Simulation summary

DFT-PBE predicts that monoclinic AlGaInN3 (space group Cm, No. 8) (biaxially strained by -1.2% in the (010) plane) has a distance from aluminum to the furthest atom in its first coordination sphere of 1.959 Å and a (010) out-of-plane strain of 0.856 %. DFT-PBEsol predicts that monoclinic CuAl (space group P21/m, No. 11) (biaxially strained by -1% in the (010) plane) has a distance from aluminum to the furthest atom in its first coordination sphere of 2.924 Å and a (010) out-of-plane strain of 0.729 %. DFT-PBEsol predicts that monoclinic Al2In2N3As (space group Cm, No. 8) (under uniaxial strain of -1.2% in the [010] direction) has a distance from aluminum to the furthest atom in its first coordination sphere of 2.022 Å and an average lateral strain of 0.391 %. DFT-PBE gives WMoCu3Al3 (space group Pmm2) a distance from aluminum to the furthest atom in its first coordination sphere of 2.838 Å. DFT-PBE gives monoclinic AlGa2N3 (space group Cm, No. 8) (biaxially strained by +1.5% in the (001) plane) a distance from aluminum to the furthest atom in its first coordination sphere of 1.938 Å and a (001) out-of-plane strain of -1.052 %. DFT (r2SCAN) predicts that monoclinic Zr2Al2O7 (space group C2/m, No. 12) (at p = 12 GPa) has a distance from aluminum to the furthest atom in its first coordination sphere of 1.805 Å and a dilatation ΔV/V of -9.341 %. DFT-PBE gives GaAlAsSb (space group Pmm2) a distance from aluminum to the furthest atom in its first coordination sphere of 2.655 Å. r2SCAN+rVV10 gives AlB2N3 (space group Fmm2) a distance from aluminum to the furthest atom in its first coordination sphere of 1.791 Å. DFT-PBE gives monoclinic Al2GaN3 (space group Cm, No. 8) (biaxially strained by -0.5% in the (001) plane) a distance from aluminum to the furthest atom in its first coordination sphere of 1.920 Å and a (001) out-of-plane strain of 0.339 %. DFT-PBEsol gives orthorhombic AlGa2Sb3 (space group Imm2, No. 44) (under uniaxial strain of -2% in the [100] direction) a distance from aluminum to the furthest atom in its first coordination sphere of 2.670 Å and an average lateral strain of 0.487 %. DFT-PBEsol predicts that orthorhombic ordered Ga0.75Al0.25N (space group Amm2, No. 38) (under uniaxial strain of +1% in the [010] direction) has a distance from aluminum to the furthest atom in its first coordination sphere of 1.907 Å and an average lateral strain of -0.258 %. DFT-PBEsol predicts that In2AlGaAs4 (space group Pm) (+1.5% uniaxial strain along [100]) has a distance from aluminum to the furthest atom in its first coordination sphere of 2.478 Å and an average lateral strain of -0.385 %. DFT (r2SCAN) gives Sc4AlN5 (space group Immm) (+4.5% biaxial strain in the (001) plane) a distance from aluminum to the furthest atom in its first coordination sphere of 2.330 Å and a (001) out-of-plane strain of -1.596 %. DFT-PBEsol gives monoclinic AlIn2P2As (space group Cm, No. 8) (under uniaxial strain of +1% in the [010] direction) a distance from aluminum to the furthest atom in its first coordination sphere of 2.453 Å and an average lateral strain of -0.280 %. DFT-PBE predicts that monoclinic ordered ZnIn0.5Al1.5O4 (space group Cm, No. 8) (biaxially strained by -4.5% in the (010) plane) has a distance from aluminum to the furthest atom in its first coordination sphere of 2.072 Å and a (010) out-of-plane strain of 5.147 %. DFT (r2SCAN) gives monoclinic ordered Sc0.75Al0.25N (space group P21/m, No. 11) (biaxially strained by -2.4% in the (001) plane) a distance from aluminum to the furthest atom in its first coordination sphere of 2.149 Å and a (001) out-of-plane strain of 0.940 %. DFT-PBEsol gives monoclinic ordered Sc0.6Al0.4N (space group C2/m, No. 12) (biaxially strained by -4.5% in the (100) plane) a distance from aluminum to the furthest atom in its first coordination sphere of 2.200 Å and a (100) out-of-plane strain of 2.717 %. DFT-PBE predicts that Fe2AlB2 (space group Cmmm) (+1% biaxial strain in the (100) plane) has a distance from aluminum to the furthest atom in its first coordination sphere of 2.297 Å and a (100) out-of-plane strain of -0.597 %. rev-vdW-DF2 gives orthorhombic ordered Ga1.5Al0.5BN3 (space group Amm2, No. 38) (at p = 2 GPa) a distance from aluminum to the furthest atom in its first coordination sphere of 1.789 Å and a dilatation ΔV/V of -5.637 %. DFT-PBEsol gives In4AlN5 (space group C2/m) (+2% biaxial strain in the (001) plane) a distance from aluminum to the furthest atom in its first coordination sphere of 2.199 Å and a (001) out-of-plane strain of -1.434 %. DFT-PBEsol predicts that monoclinic Al2Ga3InN6 (space group Cm, No. 8) (under uniaxial strain of -1% in the [010] direction) has a distance from aluminum to the furthest atom in its first coordination sphere of 1.937 Å and an average lateral strain of 0.247 %. DFT (r2SCAN) gives Nb3Mo3Al2 (space group Pmm2) a distance from aluminum to the furthest atom in its first coordination sphere of 2.851 Å. rev-vdW-DF2 predicts that monoclinic AlB3N4 (space group Pm, No. 6) (under uniaxial strain of -2% in the [100] direction) has a distance from aluminum to the furthest atom in its first coordination sphere of 1.944 Å and an average lateral strain of 0.187 %. DFT (r2SCAN) predicts that orthorhombic Al4CuRu (space group Cmmm, No. 65) has a distance from aluminum to the furthest atom in its first coordination sphere of 3.136 Å. DFT-PBEsol predicts that orthorhombic LAO (space group Imma, No. 74) (at p = 2 GPa) has a distance from aluminum to the furthest atom in its first coordination sphere of 1.893 Å and a dilatation ΔV/V of -0.990 %. DFT-PBEsol predicts that TiTaAl2 (space group Pmmm) has a distance from aluminum to the furthest atom in its first coordination sphere of 2.848 Å. DFT-PBEsol predicts that orthorhombic Al2GaP3 (space group C222, No. 21) (biaxially strained by -3% in the (010) plane) has a distance from aluminum to the furthest atom in its first coordination sphere of 2.345 Å and a (010) out-of-plane strain of 2.901 %. DFT-PBE predicts that monoclinic Al5GaPSb4As (space group Pm, No. 6) (biaxially strained by -0.75% in the (100) plane) has a distance from aluminum to the furthest atom in its first coordination sphere of 2.705 Å and a (100) out-of-plane strain of 0.483 %. DFT (r2SCAN) predicts that monoclinic ordered Al0.5Sc0.25In0.25N (space group P2/m, No. 10) (under uniaxial strain of +0.8% in the [001] direction) has a distance from aluminum to the furthest atom in its first coordination sphere of 2.106 Å and an average lateral strain of -0.170 %. DFT-PBE gives monoclinic Al6Cu2Rh (space group C2/m, No. 12) (under uniaxial strain of -2% in the [100] direction) a distance from aluminum to the furthest atom in its first coordination sphere of 3.150 Å and an average lateral strain of 0.704 %. DFT-PBEsol predicts that monoclinic ordered In0.5Ga0.5AlO3 (space group Cm, No. 8) (biaxially strained by +1.5% in the (100) plane) has a distance from aluminum to the furthest atom in its first coordination sphere of 1.817 Å and a (100) out-of-plane strain of -1.770 %. DFT-PBE predicts that monoclinic AlScIn2O6 (space group Cm, No. 8) (under uniaxial strain of -3% in the [100] direction) has a distance from aluminum to the furthest atom in its first coordination sphere of 2.316 Å and an average lateral strain of 1.342 %.